DFT results

PdGeBi (C2/m), (001) face, slab thickness = 15.0 Å by DFT (PBEsol) (remark: doubtful) → work function Φ 4.1 eV
NiNbAs, (100)-cut slab, ca. 9 Å thick, outermost arsenic exchanged for antimony by MS1 → work function Φ 4.7 eV
BiIn5Mg2 (Pbam), (100) face, slab thickness = 16.9 Å by hybrid DFT (HSE06) (remark: doubtful: the cells may differ in a second way, such as a distortion that only some of them made, so their differences needn't come from the stated change) → work function Φ 4.0 eV
InNi2PdSb (P3m1), (11-20) face, slab thickness = 6.3 Å by DFT (r2SCAN) → work function Φ 4.6 eV
SnBa4P (P4/mmm), (101) face, slab thickness = 18.2 Å by DFT (PBEsol) → work function Φ 1.8 eV
NaPoSe2 (I41/amd), (101) surface, 10.7 Å film by hybrid DFT (HSE06) → work function Φ 4.0 eV
cobalt, (0001)-cut slab, ca. 10 Å thick, outermost cobalt exchanged for rhodium by MS1 → work function Φ 5.1 eV
LaPdSn (Pnma), (001) surface, 4.0 Å film by r2SCAN+SOC → work function Φ 2.7 eV
GaCu2Ca2 (C2/c), (100) face, slab thickness = 13.7 Å by DFT (r2SCAN) → work function Φ 2.5 eV
Zr3AlN, (110) film, about 10 Å thick, with Zn for the outermost Al by DFT (PBEsol) → work function Φ 3.2 eV
ZnCoMn2, (110)-cut slab, ca. 8 Å thick, outermost zinc exchanged for magnesium by DFT (PBEsol) → work function Φ 3.6 eV
BiCa2As (P4/mmm), (110) face, slab thickness = 5.0 Å by DFT (r2SCAN) → work function Φ 3.6 eV
Sc2SbTe (R3m), (11-20) face, slab thickness = 8.1 Å by HSEsol → work function Φ 3.7 eV
Pd11V (Cmmm), (010) face, slab thickness = 11.6 Å by DFT (PBEsol) → work function Φ 5.1 eV
Ag4Sn (I4/m), (110) surface, 4.6 Å film by hybrid DFT (HSE06) → work function Φ 3.8 eV
In2AgNi2, (0001)-cut slab, slab thickness of about 10 Å, indexed in the ordered cell, In atoms nearest the surface replaced with Bi by HSEsol+SOC → work function Φ 4.2 eV